- clean Cu(111), reaction HfCp(NMe2)3 → C11H22HfN3* + H* (by C-H scission; HfCp(NMe2)3 = (cyclopentadienyl)tris(dimethylamido)hafnium) at a full inhibitor layer of butylamine (bound by BuNH2 → C4H10N* + ½ H2; 6.1 per nm²), less one molecule per cell,, supercell area of 1.48 nm²: r²SCAN+rVV10 (remark: not checked against measurements; a product has no bond to the surface, and might desorb; a surface atom is drawn up, over an unknown barrier) reaction energy from the separated reactants to the adsorbed products 1.70 eV
- the reaction Ru(acac)2* + O* → Ru(acac)* + CH3C(O)2CHC(CH3)O* on Ru(0001), acac: acetylacetonate: optB88-vdW//rev-vdW-DF2 (remark: this method puts whole depositions too far uphill) ΔrE for separately adsorbed species 1.25 eV
- dissociation of Al(acac)I* into Al(acac)* and I* on Al/Rh-terminated RhAl(110), acac: acetylacetonate: optB88-vdW//rev-vdW-DF2 (remark: this method puts whole depositions too far uphill; a pose with a barely broken bond is lower) ΔrE for separately adsorbed species -0.25 eV
- F-covered Mo(110) (0.9 F atoms per nm² on the terrace), etch step *MoF2 + *F → MoF3(g) (the Mo is an adatom, and takes F from the terrace), cell area 1.12 nm²: r²SCAN+rVV10 (remark: not checked against measurements) energy of reaction forming the adsorbed product, lowest-energy structure found 0.51 eV
- formation of N* and O* from NO* on the Si-terminated (021) plane of C49-type TiSi2 (axis convention a < c < b): rev-vdW-DF2 (remark: not checked against measurements; the surface itself rearranges) ΔrE for separately adsorbed species -3.32 eV
- elementary step Al(CH3CH(CH2)CH3)F* → CH3CH(CH2)CH3* + AlF* on Al3Ta(110) (Al termination): optB88-vdW//rev-vdW-DF2 (remark: this method puts whole depositions too far uphill) ΔrE for separately adsorbed species 0.81 eV
- reaction N2H4* + Cl* → NH2NH* + HCl* on the W(110) surface: RPBE//rev-vdW-DF2 (remark: not checked against measurements) ΔrE for separately adsorbed species 0.96 eV
- otherwise H-passivated Si(111) surface, reaction SnH4(g) → SnH3* + H* (dissociative adsorption) at two neighbouring top atoms (bare Si and bare Si), surface supercell of 1.15 nm²: HSE06-D3(BJ)//r²SCAN+rVV10 (remark: not checked against measurements) energy of reaction, from isolated reactants to product -2.98 eV
- the reaction SiH2Cl* → SiH2* + Cl* on Si-terminated NbSi2(10-12): rev-vdW-DF2 (remark: not checked against measurements) ΔrE for separately adsorbed species -0.53 eV
- the reaction CHCHCHC* + O* → CCHCHC* + OH* on Ir(111): rev-vdW-DF2 (remark: not checked against measurements) ΔrE for separately adsorbed species -0.02 eV
- the reaction CH3* → CH2* + H* on Ni(111): r²SCAN+rVV10//rev-vdW-DF2 (remark: not checked against measurements) ΔrE for separately adsorbed species 0.12 eV
- a-SiO2 slab with 4.1 surface OH per nm², reaction W(CO)6 → W(CO)5* + CO at a full inhibitor layer of (dimethylamino)trimethylsilane (bound by SiMe3(NMe2) + H* → SiC3H9* + C2H7N; 2.8 per nm²), supercell area of 1.45 nm²: rev-vdW-DF2//r²SCAN+rVV10 (remark: not checked against measurements; one patch of a glass that a learned potential made; the slab has a lower form) reaction energy from the separated reactants to the adsorbed products 1.50 eV, reaction energy including product desorption, relative to the separated reactants 1.58 eV